{"compound": "rhombohedral CdTl2GeBr6", "space_group": "R3", "method": "r2SCAN+rVV10", "calculated smallest valence-to-conduction band separation at the same k-point [eV]": 2.52, "calculated Eg^SOC [eV]": 1.91}
{"compound": "SeF", "space_group": "P1", "method": "r2SCAN+rVV10", "elastic tensor component C45 [GPa]": -0.2, "elastic tensor component C46 [GPa]": 1.4, "elastic tensor component C56 [GPa]": -2.5}